DFT results

compound	space group	method	result
barium silver gold nitride Ba8AgAu2N	Cmmm	r2SCAN	Au-site Vzz 2.58 ×10²¹ V/m²; quadrupole asymmetry parameter for gold 0.11; abs(CQ) for Au 34.1 MHz; highest ν_NQR(Au) 17.1 MHz
intermetallic Ti5Ir3	P63/mcm	r2SCAN	Ir-site Vzz 8.26 ×10²¹ V/m²; quadrupole asymmetry parameter for iridium 0.19; abs(CQ) for Ir 163 MHz; highest ν_NQR(Ir) 82.0 MHz